Calculated properties

crystal; system; functional; remark; result
the aqueous cleavage of the Si-N bond of Si(NH2)(OH)2-NH2 (a cluster model of silicon nitride) by F⁻ with NH4⁺; 3 further explicit waters, etchant at 1 mol/L, its parts already together, associative path; ωB97M-V/SMD//B3LYP-D4; "this method missed its lab check; ωB97M-V's Si-N barriers are far below those from measured etch rates"; "Gibbs free energy of activation ΔG‡ at 25 °C for the greatest climb from the reactants or any previously reached minimum 40.9 kJ/mol; log10(k_Eyring/s⁻¹) per bond at 25 °C with 1 mol/L pre-associated etchant 5.6"
the aqueous cleavage of the Ti-O bond of Ti(OSiH3)2(OH)-OSiH3 (a cluster model of a silicate of Ti) by HF2⁻; 3 further explicit waters, etchant at 1 mol/L, a path on which the metal first binds the new group; ωB97M-V/C-PCM//B3LYP-D4; "this method missed its lab check; rough, as its top isn't a saddle; the metal has fewer neighbors than in many solids, so may react far more easily than its film; the metal may hold too few waters; ωB97M-V's barriers on metals are below measured ones; forms with a further bridge, which can be much lower, were left out"; "Gibbs free energy of activation ΔG‡ at 25 °C for the greatest climb from the reactants or any previously reached minimum 47.2 kJ/mol; per-bond log10 TST rate (rate in s⁻¹) for 1 M etchant at T = 25 °C 4.5"
the aqueous cleavage of the Y-O bond of Y(OH)F(H2O)-OY(OH)2(H2O) (a cluster model of Y2O3) by HF; 3 further explicit waters, etchant at 1 mol/L, a path on which the metal first binds the new group; LC-ωPBE-D3(BJ)/SMD//B3LYP-D4; "this method missed its lab check; the metal has fewer neighbors than in many solids, so may react far more easily than its film; the metal may hold too few waters; ωB97M-V's barriers on metals are below measured ones; forms with a further bridge, which can be much lower, were left out"; "Gibbs free energy of activation ΔG‡ at 25 °C for the greatest climb from the reactants or any previously reached minimum 29.9 kJ/mol; per-bond log10 TST rate (rate in s⁻¹) for 1 M etchant at T = 25 °C 7.6"
wet-etch step in which aqueous OH⁻ breaks the Ga-O bond of the Ga2O3 cluster model GaCl2(H2O)-OGa(OH)2(H2O); hydrolysis in 1 M etchant with 3 extra explicit solvent waters; ωB97M-V/SMD//B3LYP-D4; "this method missed its lab check; the metal has fewer neighbors than in many solids, so may react far more easily than its film; the metal may hold too few waters; ωB97M-V's barriers on metals are below measured ones; forms with a further bridge, which can be much lower, were left out"; "Gibbs free energy of activation ΔG‡ at 25 °C for the greatest climb from the reactants or any previously reached minimum 27.8 kJ/mol; per-bond log10 TST rate (rate in s⁻¹) for 1 M etchant at T = 25 °C 7.9"
Zn-O bond cleavage in Zn(OH)(H2O)2-OGa(OH)2(H2O) (a cluster model for In, Ga, Zn or Sn oxides such as IGZO or ITO) by HF2⁻ in aqueous solution; 3 additional explicit H₂O, etchant at 1 mol L⁻¹, path starting with binding of the new group at the metal center; LC-ωPBE-D3(BJ)/SMD//B3LYP-D4; "this method missed its lab check; another path, with a much lower barrier, may be taken instead; rough, as its top isn't a saddle; the metal has fewer neighbors than in many solids, so may react far more easily than its film; the metal may hold too few waters; ωB97M-V's barriers on metals are below measured ones; forms with a further bridge, which can be much lower, were left out"; "Gibbs free energy of activation ΔG‡ at 25 °C for the greatest climb from the reactants or any previously reached minimum 22.4 kJ/mol; per-bond log10 TST rate (rate in s⁻¹) for 1 M etchant at T = 25 °C 8.9"
Si(SiH3)2(OH)-H + OH⁻ + N(CH3)4⁺ (aq), Si-H bond cleavage (Si cluster); 3 extra explicit H2O, [preassociated etchant] = 1 M, associative alternative to the lowest-energy path found; r2SCAN-D4/SMD//B3LYP-D4; this method missed its lab check; Gibbs free energy of activation ΔG‡ at 25 °C for the greatest climb from the reactants or any previously reached minimum 56.4 kJ/mol
reaction of Si(OH)3-OH with HF in water that breaks the Si-O bond; associative attack at 1 molar etchant, with 6 more water molecules included explicitly; ωB97M-V/SMD//B3LYP-D4; this method missed its lab check; "Gibbs free energy of activation ΔG‡ at 25 °C for the greatest climb from the reactants or any previously reached minimum 57.7 kJ/mol; per-bond log10 TST rate (rate in s⁻¹) for 1 M etchant at T = 25 °C 2.7; base-10 logarithm of the second-order rate constant per bond in L/(mol·s) from the Eyring equation at 25 °C and infinite dilution 2.7"
the aqueous cleavage of the Si-Si bond of SiH(SiH3)F-SiH3 (a cluster model of silicon) by acid hydrolysis with H3O⁺; 3 further explicit waters, etchant at 1 mol/L, an alternative to the lowest path found, direct path with no adduct; ωB97M-V/SMD//B3LYP-D4; "this method missed its lab check; probably too high, as the hydronium must stay beside the bond"; Gibbs free energy of activation ΔG‡ at 25 °C for the greatest climb from the reactants or any previously reached minimum 161.8 kJ/mol
Si(SiH3)F2-H + HF + H3O⁺ (aq), Si-H bond cleavage (Si cluster); with 3 extra water molecules treated explicitly, 1 mol L⁻¹ preassembled etchant, via an associative pathway; PBE0-D3(BJ)/SMD//B3LYP-D4; this method missed its lab check; "Gibbs free energy of activation ΔG‡ at 25 °C for the greatest climb from the reactants or any previously reached minimum 65.0 kJ/mol; log10(k_Eyring/s⁻¹) per bond at 25 °C with 1 mol/L pre-associated etchant 1.4"
aqueous-phase Si–O bond scission in the SiO2 cluster model Si(OSiH3)3-OSiH3 by HF in the presence of HCl; with 3 extra water molecules treated explicitly, 1 mol L⁻¹ preassembled etchant, via an associative pathway; ωB97M-V/SMD//B3LYP-D4; this method missed its lab check; "Gibbs free energy of activation ΔG‡ at 25 °C for the greatest climb from the reactants or any previously reached minimum 67.4 kJ/mol; log10(k_Eyring/s⁻¹) per bond at 25 °C with 1 mol/L pre-associated etchant 1.0"
oxidation of the Si–Ge bond in SiGe (modeled by the cluster SiH3-GeH3) by H2O2 combined with HF in aqueous solution; 3 additional explicit water molecules, 1 M preassociated etchant, stepwise oxidation; LC-ωPBE-D3(BJ)/SMD//B3LYP-D4; "this method missed its lab check; ωB97M-V's barriers for Ge and SiGe are far above those from measured etch rates"; "Gibbs free energy of activation ΔG‡ at 25 °C for the greatest climb from the reactants or any previously reached minimum 147.6 kJ/mol; log10(k_Eyring/s⁻¹) per bond at 25 °C with 1 mol/L pre-associated etchant -13.1"
wet chemical oxidation of the In-P bond in InP (cluster model In(OH)2(H2O)-PH2) by aqueous H2O2; oxidation via a stepwise pathway, no additional explicit solvent water, etchant at 1 M; ωB97M-V/SMD//B3LYP-D4; "this method missed its lab check; B3LYP-D4 and ωB97M-V disagree, so the saddle may be misplaced; probably too high, as this functional overestimates saddles with a long O-O bond; the metal has fewer neighbors than in many solids, so may react far more easily than its film; the metal may hold too few waters; ωB97M-V's barriers on metals are below measured ones"; "Gibbs free energy of activation ΔG‡ at 25 °C for the greatest climb from the reactants or any previously reached minimum 129.6 kJ/mol; per-bond log10 TST rate (rate in s⁻¹) for 1 M etchant at T = 25 °C -9.9"
aqueous cleavage of the Si-Ge bond of Si(OH)-Ge at a corner of a ten-atom cage cut from silicon and capped with H, as on a (111) face, with Si elsewhere (a cluster model of SiGe) by water; microsolvated by 3 additional waters, in pure water, direct adduct-free channel; PBE0-D3(BJ)/SMD//B3LYP-D4; "this method missed its lab check; ωB97M-V's barriers for Ge and SiGe are far above those from measured etch rates"; "Gibbs free energy of activation ΔG‡ at 25 °C for the greatest climb from the reactants or any previously reached minimum 77.0 kJ/mol; log10 of the Eyring rate constant per bond (s⁻¹) in pure water at 25 °C -0.7"
Si-C bond oxidation of Si(OH)F2-CH2SiH3 (cluster model for SiC or SiCO) by aqueous peroxyacetic acid; reactants plus 3 explicit H2O, etchant conc. 1 M, multistep oxidative route; LC-ωPBE-D3(BJ)/SMD//B3LYP-D4; this method missed its lab check; "Gibbs free energy of activation ΔG‡ at 25 °C for the greatest climb from the reactants or any previously reached minimum 147.0 kJ/mol; per-bond log10 TST rate (rate in s⁻¹) for 1 M etchant at T = 25 °C -13.0"
the aqueous cleavage of the Hf-N bond of HfF3-NHHf(OH)3 (a cluster model of the oxidised surface of a nitride of Hf) by H3PO4; 3 further explicit waters, etchant at 1 mol/L, a path on which the metal first binds the new group; LC-ωPBE-D3(BJ)/SMD//B3LYP-D4; "this method missed its lab check; the metal has fewer neighbors than in many solids, so may react far more easily than its film; the metal may hold too few waters; ωB97M-V's barriers on metals are below measured ones; forms with a further bridge, which can be much lower, were left out"; "Gibbs free energy of activation ΔG‡ at 25 °C for the greatest climb from the reactants or any previously reached minimum 72.2 kJ/mol; per-bond log10 TST rate (rate in s⁻¹) for 1 M etchant at T = 25 °C 0.2"
Si–N bond cleavage by H3PO4 together with H3O⁺ in the silicon nitride cluster model SiH(OH)2-NHSiH3 in aqueous solution; with 3 extra water molecules treated explicitly, 1 mol L⁻¹ preassembled etchant, via an associative pathway; PBE0-D3(BJ)/SMD//B3LYP-D4; "this method missed its lab check; ωB97M-V's Si-N barriers are far below those from measured etch rates"; "Gibbs free energy of activation ΔG‡ at 25 °C for the greatest climb from the reactants or any previously reached minimum 18.7 kJ/mol; log10(k_Eyring/s⁻¹) per bond at 25 °C with 1 mol/L pre-associated etchant 9.5"
the aqueous cleavage of the Si-O bond of Si(OH)F2-OSi(OH)3 (a cluster model of SiO2) by F⁻ with NH4⁺; 3 further explicit waters, etchant at 1 mol/L, its parts already together, an alternative to the lowest path found, associative path; r2SCAN-D4/SMD//B3LYP-D4; this method missed its lab check; Gibbs free energy of activation ΔG‡ at 25 °C for the greatest climb from the reactants or any previously reached minimum 54.7 kJ/mol
the aqueous cleavage of the Si-C bond of SiF3-C2H5 (a cluster model of a low-k film, as made or after a plasma) by OH⁻; 3 further explicit waters, etchant at 1 mol/L, an alternative to the lowest path found, associative path; DLPNO-CCSD(T)/CBS//B3LYP-D4 plus ωB97M-V/SMD solvation; this method missed its lab check; Gibbs free energy of activation ΔG‡ at 25 °C for the greatest climb from the reactants or any previously reached minimum 154.6 kJ/mol
the aqueous cleavage of the Mo-O bond of MoO2(OH)-OMoO2OH (a cluster model of MoO3) by HF2⁻; 3 further explicit waters, etchant at 1 mol/L, an alternative to the lowest path found, a path on which the metal first binds the new group; ωB97M-V/SMD//B3LYP-D4; "this method missed its lab check; the metal has fewer neighbors than in many solids, so may react far more easily than its film; the metal may hold too few waters; ωB97M-V's barriers on metals are below measured ones; forms with a further bridge, which can be much lower, were left out"; Gibbs free energy of activation ΔG‡ at 25 °C for the greatest climb from the reactants or any previously reached minimum 26.0 kJ/mol
Si-Ge bond oxidation in SiGe (modeled as a Si(OH)2F-GeH3 cluster) by peracetic acid (PAA) in aqueous solution; reactants plus 3 explicit H2O, etchant conc. 1 M, multistep oxidative route; ωB97M-V/SMD//B3LYP-D4; "this method missed its lab check; ωB97M-V's barriers for Ge and SiGe are far above those from measured etch rates"; "Gibbs free energy of activation ΔG‡ at 25 °C for the greatest climb from the reactants or any previously reached minimum 68.2 kJ/mol; per-bond log10 TST rate (rate in s⁻¹) for 1 M etchant at T = 25 °C 0.8; base-10 logarithm of the second-order rate constant per bond in L/(mol·s) from the Eyring equation at 25 °C and infinite dilution 0.8"
Si-Si bond of Si(OH)-Si at a corner of an H-terminated ten-atom silicon cluster (a (111) surface model), oxidized by H2O2 in the presence of NH3 in water; 3 additional explicit water molecules, 1 M preassociated etchant, stepwise oxidation; PBE0-D3(BJ)/SMD//B3LYP-D4; "this method missed its lab check; rough, as its top isn't a saddle"; "Gibbs free energy of activation ΔG‡ at 25 °C for the greatest climb from the reactants or any previously reached minimum 68.1 kJ/mol; log10(k_Eyring/s⁻¹) per bond at 25 °C with 1 mol/L pre-associated etchant 0.9"
the aqueous cleavage of the Si-Si bond of Si(OH)F-Si on an edge of a ten-atom cage cut from silicon and capped with H, as on a (100) face (a cluster model of silicon) by NH2O⁻; 3 further explicit waters, etchant at 1 mol/L, associative path; ωB97M-V/SMD//B3LYP-D4; this method missed its lab check; "Gibbs free energy of activation ΔG‡ at 25 °C for the greatest climb from the reactants or any previously reached minimum 23.1 kJ/mol; per-bond log10 TST rate (rate in s⁻¹) for 1 M etchant at T = 25 °C 8.8"
aqueous cleavage of the Si-N bond of Si(OSiH3)(NH2)2-NHSiH3 (a cluster model of silicon oxynitride) by HO2⁻ (keeping its O-O bond); associative attack at 1 molar etchant, with 3 more water molecules included explicitly; ωB97M-V/SMD//B3LYP-D4; "this method missed its lab check; ωB97M-V's Si-N barriers are far below those from measured etch rates"; "Gibbs free energy of activation ΔG‡ at 25 °C for the greatest climb from the reactants or any previously reached minimum 45.1 kJ/mol; per-bond log10 TST rate (rate in s⁻¹) for 1 M etchant at T = 25 °C 4.9; base-10 logarithm of the second-order rate constant per bond in L/(mol·s) from the Eyring equation at 25 °C and infinite dilution 4.9"
the aqueous cleavage of the Si-N bond of Si(NH2)2(OH)-NHSiH3 (a cluster model of silicon nitride) by HF2⁻; 2 further explicit waters, etchant at 1 mol/L, an alternative to the lowest path found, associative path; r2SCAN-D4/SMD//B3LYP-D4; "this method missed its lab check; ωB97M-V's Si-N barriers are far below those from measured etch rates"; Gibbs free energy of activation ΔG‡ at 25 °C for the greatest climb from the reactants or any previously reached minimum 77.5 kJ/mol